Crystal & Space group & Method & Remark & ΔH$_f$ [eV/atom] \\
\hline
Mo-Cu compound Mo$_2$Cu$_3$ & P4/nmm, #129 & HSE06 hybrid DFT & doubtful: it includes the strain energy of another functional's geometry & 0.28 \\